crystal; system; method; remark; O K-edge absorption onset shift relative to the same atom without the defect [eV]; O K-edge NEXAFS centroid shift referenced to the same atom without the defect [eV]
amorphous oxide of Ga and Zn in the atomic ratio 1:2; "O atom (of a hydroxyl; neighbours Ga at 1.91 Å (which has 4 O), Zn at 2.02 Å (4 O); H at 0.984 Å; 0.98 Å from the defect) at interstitial H (charge +1; as a hydroxyl; nearest metals Ga at 2.5 Å, Zn at 2.5 Å, Zn at 2.8 Å, Ga at 3.0 Å and Zn at 3.3 Å)"; r2SCAN with half a core hole; "such values missed their lab check; a learned potential made the glass; includes a lasting rearrangement of the glass"; 2.06; 1.47
a-InGaZnO₄ at a low density of 4.75 g/cm³; "O atom (neighbours Ga at 1.94 Å (which has 4 O), Zn at 2.00 Å (4 O), In at 2.17 Å (5 O), In at 2.25 Å (5 O); 1.8 Å from the defect) at an O vacancy (charge +2; the missing O was bonded to 2 In and 1 Ga; nearest metals Ga at 1.7 Å, In at 2.5 Å, In at 2.7 Å, Zn at 3.1 Å and In at 3.4 Å)"; LAK with a full core hole on r2SCAN geometries; "such values missed their lab check; a learned potential made the glass"; 0.45; 0.24
amorphous 2:3:1 indium-gallium-zinc oxide; "O atom (of a hydroxyl; neighbours Ga at 1.85 Å (which has 4 O), In at 2.21 Å (6 O); H at 1.000 Å; 1.0 Å from the defect) at interstitial H (charge +1; as a hydroxyl; nearest metals Ga at 2.4 Å, In at 2.6 Å, In at 2.9 Å, Zn at 3.0 Å and Ga at 3.1 Å)"; r2SCAN with half a core hole; "such values missed their lab check; a learned potential made the glass; includes a lasting rearrangement of the glass"; 2.46; 2.03
amorphous oxide of Ga and Zn in the atomic ratio 1:5; "O atom (neighbours Ga at 1.87 Å (which has 4 O), Zn at 1.89 Å (3 O), Zn at 1.99 Å (4 O), Zn at 2.37 Å (4 O); 2.66 Å from the defect) at an O vacancy (charge +2; the missing O was bonded to 1 Ga and 2 Zn; nearest metals Zn at 2.2 Å, Zn at 2.3 Å, Ga at 2.7 Å, Ga at 3.1 Å and Zn at 3.3 Å)"; r2SCAN with half a core hole; "such values missed their lab check; a learned potential made the glass; includes a lasting rearrangement of the glass"; -0.37; -0.02
amorphous In-Zn oxide (In:Zn = 2:1); "O atom (of a hydroxyl; neighbours In at 2.13 Å (which has 6 O), In at 2.16 Å (6 O); H at 0.992 Å; 0.99 Å from the defect) at interstitial H (charge +1; as a hydroxyl; nearest metals In at 2.6 Å, In at 2.7 Å, In at 3.0 Å, In at 3.1 Å and In at 3.1 Å)"; r2SCAN with half a core hole; "such values missed their lab check; a learned potential made the glass; includes a lasting rearrangement of the glass"; 1.83; 1.64
amorphous In-Ga-Zn oxide (In:Ga:Zn = 2:2:1); "O atom (of a hydroxyl; neighbours Ga at 1.87 Å (which has 4 O), Ga at 2.05 Å (5 O); H at 0.997 Å; 1.0 Å from the defect) at interstitial H (charge +1; as a hydroxyl; nearest metals Ga at 2.2 Å, Ga at 2.5 Å, Ga at 2.7 Å, In at 2.8 Å and Ga at 3.3 Å)"; LAK with a full core hole on r2SCAN geometries; "such values missed their lab check; a learned potential made the glass"; 1.67; 1.02
amorphous oxide of In and Ga in the atomic ratio 1:5; "O atom (neighbours Ga at 1.94 Å (which has 3 O), Ga at 1.94 Å (5 O), In at 2.12 Å (6 O); 3.54 Å from the defect) at an O vacancy (charge 0; the missing O was bonded to 3 Ga; nearest metals Ga at 1.9 Å, Ga at 2.2 Å, Ga at 2.4 Å, Ga at 2.6 Å and Ga at 3.9 Å)"; r2SCAN with a full core hole; "such values missed their lab check; a learned potential made the glass"; -0.23; 0.07